When ε-Co3N is calculated with MACE-MPA-0 (machine-learned potential) (remark: without LO-TO splitting), the highest phonon wavenumber at q = 0 (without LO–TO splitting) is 430 cm-1.

When Cu3 In1 (Pm-3m) is calculated with DFT-HSE06 (remark: without LO-TO splitting), the highest phonon wavenumber at q = 0 (without LO–TO splitting) is 196 cm-1.